DFT results

| Crystal | Space group | System | Functional | Result |
|---|---|---|---|---|
| Ga2Ge2O7 | P2_1/c, monoclinic | - | LDA | electron band mass 0.29 m_e |
| RbAg3Te2 | C2/m, monoclinic | (110) surface, 8.7 Å thick layer | HISS+SOC | theoretical E_g^dir 1.645 eV |